Calculated properties

WC run on Ti3Ir2NiGa3 in #189 finished: calculated band gap = 0.00 eV
PBEsol+SOC run on AgSbS in #31, lattice fixed to that of CuSbS finished: near-Fermi-level density of states (DOS, window half-width ≈ 0.2 eV) = 0.308 states/eV per atom
GGA-PBEsol run on PoGa2S4 in #87, (001) biaxial strain, ε = +1.2% finished: strain energy = 0.755 meV/atom, average in-plane stress (tensile positive) = 0.410 GPa
vdW-DF-cx run on ordered AuGaSe0.5Te1.5 in #5 finished: average volume per atom = 29.4 Å³/atom